BaPO3 (space group Fm-3m) by r2SCAN → mean atomic volume 12.0 A^3/atom
RbTe (space group Pbam) by r2SCAN → mean atomic volume 40.3 A^3/atom